Simulation summary

We ran r²SCAN ΔSCF on r²SCAN+rVV10 geometries on a surface Al atom (bonded to F and 4 O, and to F of the adsorbate; 1.8 Å below the adsorbate-free surface's top heavy atom) beside intact adsorbed MoF6 on amorphous Al2O3 with 7.2 F per nm² (coverage 0.90 per nm²) (remark: its lab check passed, but had no case like this; one small patch, and a learned potential made the glass; the surface is metastable, as it has a lower form; at best metastable, as a reacted form is lower) and found that its Al 2p3/2 BE shift from the substrate signal is 0.85 eV, its Al 2p3/2 BE shift from the substrate line (initial-state part only) is 0.70 eV and its final-state contribution to the Al 2p3/2 core-level shift relative to the substrate peak is 0.15 eV.
We ran ωB97M-V//ωB97X-D3(BJ) on the gas-phase dissociation PH(tBu)⁺ (rearranged) → P(tBu) + H⁺ (remark: not checked against measurements) and found that its D(0 K) is 10.05 eV.
We ran rev-vdW-DF2 on one N atom filling a single Ti vacancy 4.0 Å beneath the Al-terminated (110) facet of Al₃Ti (nitrogen relaxes away from the ideal site) (remark: this method missed its lab check on pure metals) and found that its substitution energy E_sub with NH₃ gas minus 3/2 H₂ as the N reservoir and solid Ti as the Ti reservoir is 2.06 eV.
When gaseous HfH(NMe2)3 (name: tris(dimethylamido)hydridohafnium) is calculated with ωB97M-V//ωB97X-D3(BJ), the N 2p AO contribution to the ionized MO (vertical ionization) is 68 %, the H 1s AO contribution to the ionized MO (vertical ionization) is 19 %, the Hf 5d AO contribution to the ionized MO (vertical ionization) is 8 % and the root-mean-square orbital radius r_rms of the electron removed by vertical ionization is 1.6 Å.